Computed values

Within HSE06, the (100) surface of V<sub>4</sub>Pd (Fmmm) (7.7 Å film) is found to have a calculated energy gap of 0.0 eV.

A slab model of the (101) surface of VCr<sub>4</sub>Al (about 8 Å thick) was studied in r2SCAN (remark: doubtful), where its electronic DOS in a window of about ±0.2 eV centered on the Fermi energy equals 0.656 states/eV per atom, its DOS spin polarization near E<sub>F</sub> equals 25.30 % and its maximum local spin moment equals 3.629 Bohr magnetons.